DFT results

## ligand-exchange pathway from RhCl₃ + BH₃ to RhHCl₂ + BH₂Cl in the gas phase
r²SCAN-D4//ωB97X-D3(BJ) results
remark: not checked against measurements; a ground state's spin is unsure; part of the path wasn't followed, so the barrier may be higher
enthalpy of the singlet transition state for step 2 of 2 relative to the separated reactants at 298 K: -151.7 kJ/mol

## RhCl(CO)₂ + N₂O → RhOCl(CO)₂ + N₂ (O transfer, gas phase)
r²SCAN-D4//ωB97X-D3(BJ) results
remark: the same calculation in ωB97M-V missed its lab check on activation energies; part of the path wasn't followed, so the barrier may be higher
transition-state enthalpy at 298 K (relative to the separated reactants, triplet path): 173.6 kJ/mol

## gas-phase silylation Rh(acac)(cod) + SiH4 → Rh(SiH3)(cod) + Hacac, Hacac: acetylacetone (enol), acac: acetylacetonate, cod: 1,5-cyclooctadiene
PBE0-D3(BJ)//ωB97X-D3(BJ) results
remark: not checked against measurements
enthalpy of the singlet transition state for step 2 of 2 relative to the separated reactants at 298 K: 91.2 kJ/mol

## protonolysis reaction Rh(CH₂CHCH₂)(CO)₂(g) + HI(g) → RhI(CO)₂(g) + CH₃CHCH₂(g)
PW6B95-D3(BJ)//ωB97X-D3(BJ) results
remark: the same calculation in ωB97M-V missed its lab check on activation energies
enthalpy of the singlet transition state for step 2 of 2 relative to the separated reactants at 298 K: 25.3 kJ/mol

## gas-phase ligand exchange Cu(Me-amd) + Al(CH3)3 → Cu(CH3) + Al(Me-amd)(CH3)2, Me-amd: N,N'-dimethylacetamidinate
r²SCAN-D4//ωB97X-D3(BJ) results
remark: not checked against measurements
enthalpy of the singlet transition state for step 2 of 2 relative to the separated reactants at 298 K: -240.2 kJ/mol

## gas-phase silylation Rh(C2H4)2(acac) + Si2H6 → Rh(C2H4)2(SiH3) + SiH3OC(CH3)(CHC(CH3)(O)), acac: acetylacetonate
PBE0-D3(BJ)//ωB97X-D3(BJ) results
remark: not checked against measurements; a far lower saddle may exist
enthalpy of the singlet transition state for step 2 of 2 relative to the separated reactants at 298 K: 40.2 kJ/mol

## gas-phase ligand exchange between Ir(acac)(CO)₂ and SiH₂I₂ forming IrI(CO)₂ and SiH₂IOC(CH₃)(CHC(CH₃)(O)), acac: acetylacetonate
PW6B95-D3(BJ)//ωB97X-D3(BJ) results
remark: not checked against measurements
enthalpy of the singlet transition state for step 1 of 2 relative to the separated reactants at 298 K: 67.2 kJ/mol

## gas-phase reaction Ru(C2H5)Cp(CO)2 + cyclo[CH2SiH2CH2SiH2] → Ru(CH2SiH2CH2SiH2CH2CH3)Cp(CO)2, second reactant: a molecular model of a carbosilane ring of two Si; surface modeled: a low-k organosilicate
r²SCAN-D4//ωB97X-D3(BJ) results
remark: not checked against measurements; part of the path wasn't followed, so the barrier may be higher
enthalpy of the singlet transition state for step 2 of 2 relative to the separated reactants at 298 K: 172.2 kJ/mol

## the gas-phase ligand exchange TaCl5 + Al(N(CH3)2)3 → Ta(N(CH3)2)Cl4 + Al(N(CH3)2)2Cl
PBE0-D3(BJ)//ωB97X-D3(BJ) results
remark: not checked against measurements; a lower saddle may exist
enthalpy of the singlet transition state for step 2 of 2 relative to the separated reactants at 298 K: -72.9 kJ/mol

## ligand-exchange pathway from Rh(CH₂CHCH₂)₃ + AlI₃ to Rh(CH₂CHCH₂)₂I + Al(CH₂CHCH₂)I₂ in the gas phase
PW6B95-D3(BJ)//ωB97X-D3(BJ) results
remark: not checked against measurements
enthalpy of the singlet transition state for step 1 of 2 relative to the separated reactants at 298 K: -52.3 kJ/mol

## the gas-phase ligand exchange Rh(hfac)(CO)2 + Al(CH3)3 → Rh(CH3)(CO)2 + Al(hfac)(CH3)2, hfac: hexafluoroacetylacetonate
PW6B95-D3(BJ)//ωB97X-D3(BJ) results
remark: not checked against measurements; one step's saddle wasn't found in DFT
enthalpy of the singlet transition state for step 1 of 2 relative to the separated reactants at 298 K: -14.2 kJ/mol

## gas-phase silylation Pt(MeCp)(CH3)3 + SiH2Cl2 → Pt(SiHCl2)(MeCp)(CH3)2 + CH4
PBE0-D3(BJ)//ωB97X-D3(BJ) results
remark: not checked against measurements; DFT didn't confirm the whole path; part of the path wasn't followed, so the barrier may be higher
enthalpy of the singlet transition state for step 2 of 2 relative to the separated reactants at 298 K: 89.8 kJ/mol

## the gas-phase ligand exchange WOCl4 + Al(N(CH3)2)3 → WO(N(CH3)2)Cl3 + Al(N(CH3)2)2Cl
ωB97M-V//ωB97X-D3(BJ) results
remark: not checked against measurements
enthalpy of the singlet transition state for step 2 of 2 relative to the separated reactants at 298 K: -111.0 kJ/mol

## gas-phase reaction WF6 + Si(NH2)4 → W(NH2)F5 + SiF(NH2)3, second reactant: a molecular model of an amino group; surface modeled: silicon nitride
PBE0-D3(BJ)//ωB97X-D3(BJ) results
remark: not checked against measurements; part of the path wasn't followed, so the barrier may be higher
enthalpy barrier at 298 K for the singlet channel relative to the free reactants: 34.7 kJ/mol

## gas-phase oxygen transfer Ru(PhEt) + N2O → RuO(PhEt) + N2, PhEt: ethylbenzene
r²SCAN-D4//ωB97X-D3(BJ) (ωB97X-V for some structures) results
remark: the same calculation in ωB97M-V missed its lab check on activation energies; a lower saddle may exist
enthalpy of the activated complex at 298 K relative to the separated-reactant asymptote (triplet route, elementary step 2 of 2): -103.0 kJ/mol

## ligand-exchange pathway from RhF₆ + AlCl₃ to RhClF₅ + AlCl₂F in the gas phase
PBE0-D3(BJ)//ωB97X-D3(BJ) results
remark: not checked against measurements; a lower saddle may exist
transition-state enthalpy at 298 K (relative to the separated reactants, quartet path, step 2 of 2): -128.9 kJ/mol